Crystal & Space group & Case & Functional & Remark & Result \\
\hline
ordered Sc$_{0.5}$In$_{0.5}$N(110) surface & P4/mmm & 6.9 Å slab & HSE06 & - & calculated smallest valence-to-conduction band gap at the same k-point 1.234 eV \\
MgAl & P2/m & - & PBEsol & - & cell volume per atom 19.3 A^3/atom \\
NaLiNb$_{2}$O$_{6}$ & R3 & - & rSCAN & doubtful: it includes the strain energy of another functional's geometry & formation energy referenced to the R3c phases of LiNbO$_{3}$ and NaNbO$_{3}$ 16.05 meV per atom \\
HfZr3O8 & P-4m2 & - & PET-MAD-S 1.6 (machine-learned potential) & - & cell volume per atom 11.3 A^3/atom \\
Nb$_{2}$O$_{5}$(010) surface & Pmmn & 6.4 Å slab & PBEsol & doubtful: it includes the strain energy of another functional's geometry & surface energy σ 0.81 J m-2 \\
ZrSiC$_{2}$ & R3m & neutral $\mathrm{O_{i}}$, 28-atom host supercell & PBE0@PBE & - & calculated widest gap in the density of states around E$_{F}$ 2.375 eV; calculated E$_{LUMO}$ − E$_{HOMO}$ 2.375 eV \\
Ti$_{2}$N$_{2}$O(010) surface & Cmc2$_{1}$ & 9.1 Å slab & PBE & - & surface energy σ 1.31 J m-2 \\
Be$_{2}$Ir$_{4}$GaAl & R-3m & $\mathrm{Si_{Al}}$, sublattice concentration 1/4 & LDA & doubtful: it includes the strain energy of another functional's geometry & substitution energy E$_{sub}$ -0.31 eV \\
Zr$_{2}$SnPtS$_{8}$ & C2/m & atomically thin sheet, thickness 1 layer & r2SCAN+D3(BJ) & - & average nearest-neighbor distance 2.470 angstrom; height difference Δz between the highest and lowest atoms 2.980 angstrom; cell length a 7.245 angstrom; cell parameter along the b axis 12.47 angstrom \\
In$_{5}$GaAs$_{6}$ & Cm & - & PET-OMat-S+D3(BJ) (machine-learned potential) & - & modulus of rigidity (Hill average) 26.24 GPa; Young's modulus (Voigt–Reuss–Hill average) 68.07 GPa; ν$_{H}$ 0.297; empirical Vickers hardness estimate 3.962 GPa; longitudinal sound speed in the polycrystalline material 4.072 km s⁻¹; transverse acoustic velocity v$_{T}$ in polycrystalline form 2.188 km s⁻¹ \\
ordered Ge$_{0.5}$Si$_{0.5}$O$_{2}$ & C222$_{1}$ & - & LDA & - & calculated smallest valence-to-conduction band gap at the same k-point 4.255 eV \\
TiS$_{2}$ & P-3m1 & atomically thin sheet, 5L & LDA & - & electronic density of states near the Fermi level (within about 0.2 eV) 0.211 states/eV per atom \\